First-principles data

Compound, Space group, Method, Result
BaPb2TeO6, P21/c, r2SCAN, mean Bader charge (Ba) 1.62 e; mean Bader charge (Pb) 1.35 e; mean Bader charge (Te) 3.39 e; mean Bader charge (O) -1.28 e
OsCrSr2O6, R-3, r2SCAN+U, mean Bader charge (Sr) 1.63 e; mean Bader charge (Cr) 1.93 e; mean Bader charge (Os) 2.30 e; mean Bader charge (O) -1.25 e
Co2La4Sr, P-1, r2SCAN, mean Bader charge (Sr) 0.75 e; mean Bader charge (La) 0.46 e; mean Bader charge (Co) -1.31 e
ZrCu2Ca2S5, C2/m, r2SCAN, mean Bader charge (Ca) 1.54 e; mean Bader charge (Cu) 0.47 e; mean Bader charge (Zr) 2.15 e; mean Bader charge (S) -1.23 e